* SrHfNiAs2 [I-4m2]: vdW-DF2 (remark: doubtful: the gap is so narrow that the bands may be crossed or inverted) calculated band-gap energy 0.0 eV
* PbGe5SiC [#25]: BEEF-vdW N(E) within ~0.4 eV of EF 0.113 states/eV per atom